Simulation summary

crystal	symmetry	system	functional	remark	result
Ga6TeSe2S3	-	nanosheet	MACE-MPA-0 (machine-learned potential)	-	highest zone-centre vibration of the computed cell 291.7 cm⁻¹
trigonal CdZn2S3	P3m1	Sb substitutional on Cd, 1 out of 4	WC	-	substitution energy 2.8 eV
Ge4Bi3SbSe10	Pm	-	PET-OMat-S (machine-learned potential)	-	volume 28 Å³/atom
hexagonal ZrWC2(11-20) slab	P-6m2	9.3 Å thick film	WC	-	density of states within about 0.2 eV of the Fermi level 0.533 states/eV per atom
InGaSeS	-	nanosheet	r2SCAN meta-GGA	doubtful	electron affinity 4.2 eV
orthorhombic AlBN2(010) slab	Pmc2_1	10.0 Å thick film	GGA-PBE	-	electron affinity 3.1 eV
TaSnS4	-	nanosheet	GGA-PBE	doubtful	density of states within about 0.4 eV of the Fermi level 0.307 states/eV per atom
monoclinic PtNiGe2(010) slab	P2_1/c	14.8 Å thick film	PET-OMat-S (machine-learned potential)	-	surface energy 1.0 J/m2
AlInO3	R3c	-	SevenNet-l3i5 (machine-learned potential)	-	bulk modulus 167 GPa
hexagonal Y4As2S3	P-6m2	Hf substitutional on Y (10-fold site), 1 out of 12	GGA-PBEsol	-	substitution energy 1.4 eV
trigonal CdHg2SeTe2	P3m1	neutral Hg self-interstitial, 24-atom cell, μi = μi(pure element)	PET-OMat-S (machine-learned potential)	-	formation energy 1.1 eV
layered LiTiO2	-	-	GGA-PBEsol	-	volume 9 Å³/atom